Simulation summary

## SiH2Br2 [C2/c]
DFT-LDA results
remark: doubtful
electron band mass: 0.46 m_0

## BaTiTe$_3$ (barium titanium telluride) [P3m1, trigonal]
LAK results
electron band mass: 0.91 m_0

## Cs$_2$SnF$_6$ (cesium tin fluoride) [Fm$\bar{3}$m, cubic]
DFT (PBEsol) results
electron band mass: 0.69 m_0

## La$_2$NiZrO$_6$ (lanthanum nickel zirconium oxide) [R$\bar{3}$, rhombohedral]
r2SCAN meta-GGA results
remark: not the ground state; doubtful
electron band mass: 1.36 m_0

## C$_6$H$_6$S$_6$ [P2$_1$/c, monoclinic]
TASK results
electron band mass: 1.79 m_0

## cubic perovskite BaSiO$_3$
GAM results
electron band mass: 0.17 m_0

## RbNaCu4Cl4I2 [Pm]
SG4 results
electron band mass: 0.36 m_0

## MgTiBr6 [R-3]
DFT (PBEsol) results
electron band mass: 1.97 m_0

## ZrPt$_2$Se$_6$ (zirconium platinum selenide) [C2/m, monoclinic], +2.4% (001) biaxial strain
TM results
electron band mass: 0.73 m_0

## K$_2$Li$_2$HfS$_4$ (potassium lithium hafnium sulfide) [C2/m, monoclinic]
HISS results
remark: doubtful
electron band mass: 0.54 m_0

## PbCdS$_2$ (lead cadmium sulfide) [P3m1, trigonal]
r2SCAN meta-GGA results
electron band mass: 0.42 m_0

## C$_{30}$H$_{12}$O$_4$ [P$\bar{1}$, triclinic], at 4 GPa
r2SCAN+D3(BJ) results
electron band mass: 2.10 m_0

## Ag$_3$TiF$_7$ (silver titanium fluoride) [R3m, rhombohedral]
revTPSS results
electron band mass: 0.64 m_0

## CdZn$_4$Se$_5$ (cadmium zinc selenide) [I$\bar{4}$m2, tetragonal], cell parameters taken from PbZn$_4$Se$_5$
r2SCAN meta-GGA results
electron band mass: 0.11 m_0

## KTlI2 [R-3m], at 6 GPa
HSE06 hybrid DFT results
remark: doubtful
electron band mass: 0.63 m_0

## Au$_2$MoO$_4$ (gold molybdenum oxide) [Fd$\bar{3}$m, cubic]
HLE17 results
remark: doubtful
electron band mass: 4.32 m_0

## AgScSe2 [P42/m]
r2SCAN meta-GGA results
electron band mass: 1.28 m_0

## K$_4$Cs$_2$I$_5$Br [Amm2, orthorhombic], shear strain of +3.6% between the [001] and [010] directions
HISS+SOC results
electron band mass: 0.37 m_0

## CsIBr$_6$ [P$\bar{1}$, triclinic]
MGGAC results
remark: doubtful
electron band mass: 1.07 m_0

## InGaAl5Sb7 [R3m]
r2SCAN+SOC results
electron band mass: 0.09 m_0

## Li$_2$CdSnS$_4$ (lithium cadmium tin sulfide) [I$\bar{4}$2m, tetragonal]
HSE06 hybrid DFT results
electron band mass: 0.26 m_0

## C$_{18}$H$_4$F$_4$N$_4$S$_4$ [P$\bar{1}$, triclinic], at 4.5 GPa
HISS results
electron band mass: 1.41 m_0

## t-ZrO$_2$, shear strain of +1.5% between the [001] and [110] directions
MS1 results
electron band mass: 0.84 m_0

## Sc$_2$NaInSe$_4$ (scandium sodium indium selenide) [P2/m, monoclinic]
HSE06 hybrid DFT results
remark: doubtful
electron band mass: 0.73 m_0

## SnZnSe$_2$ (tin zinc selenide) [P6$_3$mc, hexagonal]
vdW-DF-cx results
remark: doubtful
electron band mass: 0.17 m_0

## B2 CaO, at 2 GPa
HSE06 hybrid DFT results
electron band mass: 0.58 m_0
measured: CaO (phase not stated) at ambient pressure: electron mass 0.5 m_e (700 K, Hall mobility)

## C$_6$H$_4$BrNO [P2$_1$/c, monoclinic]
HSE06+D3 results
remark: doubtful
electron band mass: 6.17 m_0

## MgHfPb$_2$O$_6$ (magnesium hafnium lead oxide) [F$\bar{4}$3m, cubic]
DFT (PBEsol) results
electron band mass: 0.38 m_0

## KTl$_2$TaSe$_4$ (potassium thallium tantalum selenide) [I$\bar{4}$2m, tetragonal]
HSE06 hybrid DFT results
electron band mass: 1.04 m_0

## BaCaSnAs$_2$ (barium calcium tin arsenide) [Cmc2$_1$, orthorhombic]
r2SCAN meta-GGA results
electron band mass: 0.61 m_0

## Li$_2$UO$_4$ (lithium uranium oxide) [I4/mmm, tetragonal]
rVV10+U results
electron band mass: 2.18 m_0

## Xe [P6$_3$/mmc, hexagonal]
SG4 results
electron band mass: 0.47 m_0